LiTi₂C (Cm, no. 8)
functional: DFT-r2SCAN
calculated band-gap energy: 0.00 eV

CsCl-type LiPd (Pm-3m)
functional: MS-B86bl
calculated band-gap energy: 0.00 eV